First-principles data

DFT (PBEsol) predicts that H2CdF4 (C2/m, #12) (external pressure of 2.5 GPa) (remark: doubtful) has a hole mass (harmonic mean over directions) of 2.976 m_e. optPBE-vdW predicts that C10H11NTe (P-1, #2) (external pressure of 1 GPa) has a hole mass (harmonic mean over directions) of 2.208 m_e. r2SCAN meta-GGA predicts that Mg3LuSc2N3O3 (C2/m) has a hole mass (harmonic mean over directions) of 0.319 m_e, a shear modulus (Hill average) of 141.3 GPa, a Young's modulus (Hill average) of 336.5 GPa, a Poisson's ratio (Hill average) of 0.191 and a longitudinal speed of sound in a polycrystal of 8.289 km/s. rVV10 gives ZrCu2S3 (P21/m, #11) (remark: doubtful) a hole mass (harmonic mean over directions) of 1.145 m_e. r²SCAN+D3(BJ) gives C2H8IN (C2/m) (at 4.5 GPa) (remark: doubtful) a hole mass (harmonic mean over directions) of 2.067 m_e. rVV10 predicts that CAuClSe (Cmcm) (-1.5% biaxial strain in the (010) plane, other dimensions held) has a hole mass (harmonic mean over directions) of 1.046 m_e, an energy relative to the unstrained cell of 0.855 meV/atom and a mean in-plane stress, positive in tension of -0.367 GPa. r²SCAN+D3(BJ) gives C10H14O4Pt (P-1, #2) (external pressure of 2 GPa) (remark: doubtful: two programs disagree under rVV10) a hole mass (harmonic mean over directions) of 1.663 m_e. DFT-LDA gives demicheleite-(Br) (bismuth thiobromide) (Pnma, #62) (+3.6% (010) biaxial strain) (remark: doubtful) a hole mass (harmonic mean over directions) of 1.409 m_e.